Calculated properties

Task: estimate the LDA result for an iodine-for-selenium substitution (site 3 of 3) in Ga₄Se₃S (space group Pm) (1-in-12 replacement).
Answer: calculated widest gap near the Fermi level 0.753 eV and calculated gap between filled and empty levels 0.000 eV

Q: What does r2SCAN give for a nanosheet of Mo₂Te₃S (space group Cm) (thickness of 3 layers) (remark: doubtful)?
A: The ionization energy is 3.99 eV.

Q: What does WC give for Ta₂NbN₃ (space group Pmc2₁)?
A: The density of states within about 0.4 eV of the Fermi level is 0.125 states/eV per atom.

Task: estimate the PBE result for a tellurium-for-sulfur substitution (site 2 of 3) in Ti₆SeS₅ (space group P6̄m2) (20% Te substitution) (remark: doubtful: the average over energy may be far from the value at the Fermi level itself, and can even change the other way).
Answer: density of states within about 0.4 eV of the Fermi level 0.703 states/eV per atom

Task: estimate the HSE03 result for an InAl₃N₄(0 1 0) slab (space group Cm) (8.0-Å-thick slab).
Answer: calculated band gap 2.52 eV

Q: What does PBEsol give for an IrAl₃(0 1 0) slab (space group C2/m) (8.7-Å-thick slab)?
A: The density of states within about 0.2 eV of the Fermi level is 0.453 states/eV per atom.

Task: estimate the PBEsol result for a lanthanum-for-calcium substitution in CaIn₂O₄ (calcium indate) (space group I4₁/amd) (1-in-4 replacement) (remark: doubtful).
Answer: substitution energy -0.18 eV

Q: What does PBEsol give for Si₃Ge₃N₈ (space group C2)?
A: The shear modulus (Hill average) is 122.1 GPa, the Young's modulus (Hill average) is 310.9 GPa, the highest zone-centre vibration of the computed cell is 911.7 cm⁻¹, the energy of mixing from Si3N4 and Ge3N4 in the I-43d structure is 0.787 meV/atom, the Poisson's ratio (Hill average) is 0.273 and the Vickers hardness (empirical estimate) is 18.43 GPa.

Task: estimate the PBEsol result for a tellurium-for-sulfur substitution (site 1 of 4) in KCrAs₂S₇ (space group C2) (1-in-21 replacement).
Answer: lattice constant a 9.026 Å, lattice constant b 9.652 Å, lattice constant c 6.537 Å, mean distance from the doped site to its 2 nearest neighbours 2.644 Å and change in volume per atom 3.081 %

Task: estimate the PBE result for a TiHfCN(112̄0) slab (space group R3m) (9.4-Å-thick slab).
Answer: work function 3.35 eV

Task: estimate the PBEsol result for KLi (space group Pm-3m).
Answer: density of states within about 0.4 eV of the Fermi level 0.650 states/eV per atom, Drude plasma energy (mean over directions) 4.295 eV, resistivity times mean free path, ρλ (mean over directions) 18.90 10⁻¹⁶ Ω m² and energy of mixing from K and Li in the Im-3m structure 162.1 meV/atom

Q: What does LAK give for ZrScBC₂ (space group Cmcm) (remark: doubtful: it includes the strain energy of another functional's geometry)?
A: The energy of mixing from Sc2BC2 and Zr2BC2 in the I4/mmm structure is -27.34 meV/atom.

Task: estimate the PBEsol result for PdCd₃ (space group Pm3̄m).
Answer: density of states within about 0.4 eV of the Fermi level 0.322 states/eV per atom

Task: estimate the PBE result for the (11-20) surface of HfNbCrN3 (space group P3m1) (6.3 Å film) (remark: doubtful).
Answer: surface energy 2.13 J/m2

Q: What does MACE-MPA-0+D3(BJ) (machine-learned potential) give for InAlTe₂ (space group P6̄m2)?
A: The elastic constant C44 is 9.12 GPa, the highest zone-centre vibration of the computed cell is 373.3 cm⁻¹ and the Poisson's ratio (Hill average) is 0.279.

Task: estimate the PBE result for the (100) surface of Pt2Si (space group I4/mmm) (3.9 Å film) (remark: doubtful).
Answer: density of states within about 0.2 eV of the Fermi level 0.429 states/eV per atom